Cr₂Pt₄NiPd in I4/mmm was studied in MS1, where its net magnetization equals 0.90 μ_B/atom. Ge₆Se₂Te₃S in C2 (on the lattice of Sn6Se2Te3S) was studied in DFT (PBEsol), where its lowest optical phonon frequency at Γ (imaginary shown as negative) equals -87.51 cm^-1. Within DFT (PBEsol), In4SnGe3Bi4 in Cm (remark: doubtful: the cells may differ in a second way, such as a distortion that only some of them made, so their differences needn't come from the stated change) is found to have a highest phonon frequency at q = 0 for the cell used in the calculation of 114.5 cm^-1. Within DFT-LDA, KNa2Bi in Fm-3m (remark: doubtful: the gap is so narrow that the bands may be crossed or inverted) is found to have a calculated min. direct gap of 0.132 eV.